Q: What does PET-OMat-S (machine-learned potential) give for ZrSi2-type HfSi₂(001) (7.3 Å thick film)?
A: The E_surf is 1.5 J/m2.

Q: What does RPBE give for the (110) surface of Cr (space group Im-3m) (10.1 Å film) (remark: doubtful)?
A: The E_surf is 3.2 J/m2.
When Cr (bcc, Im-3m) is measured, the mean surface energy is 2.2 J/m².

Q: What does r2SCAN+rVV10 give for the (001) surface of C49 TiSi2 (space group Cmcm) (5.3 Å film) (remark: doubtful: it includes the strain energy of another functional's geometry)?
A: The E_surf is 2.0 J/m2.

Q: What does MACE-MPA-0 (machine-learned potential) give for the (0001) surface of ilmenite-type ZnSnO3 (space group R-3) (9.5 Å film)?
A: The E_surf is 0.5 J/m2.